Simulation summary

Within r2SCAN meta-GGA, a Ga atom (bonded to 4 O; 3.83 Å from the defect) at an O vacancy (charge 0; the missing O was bonded to 2 Ga and 1 Zn; nearest metals Ga at 1.2 Å, Ga at 1.6 Å, Zn at 2.5 Å, Ga at 3.1 Å and Ga at 3.3 Å) in amorphous Ga-Zn oxide (Ga:Zn = 5:1) (remark: such values missed their lab check; a learned potential made the glass) is found to have a quadrupole coupling C_Q of ⁷¹Ga of -12.2 MHz and a field-gradient asymmetry η of 0.66.

A Ga atom (bonded to 4 O at 1.78 to 1.92 Å) in amorphous GaZnO_x (Ga/Zn = 2/1) (non-defective cell, melt-quench realization 6) was studied in HSE06 on r2SCAN geometries (remark: such values missed their lab check; a learned potential made the glass), where its quadrupole coupling C_Q of ⁷¹Ga equals -31.2 MHz.

A Ga atom (bonded to 5 O at 1.88 to 2.02 Å) (the lower in coupling of 2 such) in amorphous In-Ga oxide (In:Ga = 1:5) (defect-free, quenched sample 8) was studied in HSE06 on r2SCAN geometries (remark: such values missed their lab check; a learned potential made the glass; the sign means little, as η is near 1), where its quadrupole coupling C_Q of ⁷¹Ga equals -7.2 MHz.